Simulation summary

At the PET-MAD-S 1.6 (machine-learned potential) level, Ti2Rh in I4/mmm (-1% uniaxial strain along [001]) (remark: without LO-TO splitting) shows a top zone-centre optical mode of 336 cm⁻¹.